Simulation summary

| compound | space group | system | theory | result |
|---|---|---|---|---|
| LiNbO3-type zinc metatitanate | - | - | r²SCAN | elastic shear modulus 79 GPa; elastic modulus (E) 208 GPa |
| Ga3AsSe3 | #160 | temperature: 300 | r²SCAN+rVV10 | maximum directional lattice thermal conductivity at room temperature from the Boltzmann transport equation with r2SCAN 10.66 W/(m·K); average LTC at room temperature excluding isotope scattering, from r2SCAN Boltzmann transport calculations 10.24 W/(m·K); r2SCAN BTE 4ph share of heat-carrying phonon scattering at room temperature 6.2 %; MFP below which phonons contribute 50% of κ_lat at room temperature (r²SCAN, BTE) 75.6 nm; lattice contribution to the thermal conductivity along a at room temperature (Boltzmann transport, r2SCAN functional) 9.56 W/(m·K); r2SCAN lattice thermal conductivity κL in the b direction at room temperature from the phonon Boltzmann equation 9.56 W/(m·K) |